Calculated properties

GaAuY2 (space group No. 38) by r²SCAN → mean atomic volume 23.8 Å³/atom